Computed values

With SevenNet-l3i5 (machine-learned potential), we obtain for monoclinic La4Ga4SeS (#12) (remark: without LO-TO splitting) a top optical phonon of 203 cm⁻¹.
Calculations on tetragonal NbAsO5 (#85) with DFT-PBEsol (remark: without LO-TO splitting) yield a top optical phonon of 955 cm⁻¹.
Calculations on Tl2H2I3Br (Fmm2) with DFT-PBEsol (remark: without LO-TO splitting) yield a top optical phonon of 1127 cm⁻¹.
Calculations on ZnCdSn3O8 (Cm) (+1% uniaxial strain along [010]) with DFT-PBEsol (remark: without LO-TO splitting) yield a top optical phonon of 645 cm⁻¹.
Calculations on tetragonal PtNiAgAl3 (#99) with DFT-r2SCAN (remark: without LO-TO splitting) yield a top optical phonon of 368 cm⁻¹.
Calculations on triclinic KCdSbI5Br (#1) with DFT-r2SCAN (remark: without LO-TO splitting) yield a top optical phonon of 151 cm⁻¹.
Calculations on rhombohedral BaCa2SeO6 (#148) (+1% biaxial strain in the (0001) plane) with DFT-PBEsol (remark: without LO-TO splitting) yield a top optical phonon of 659 cm⁻¹.
With DFT-r2SCAN, we obtain for tetragonal ordered Ba0.25Sr0.75S (#123) (remark: without LO-TO splitting) a top optical phonon of 256 cm⁻¹.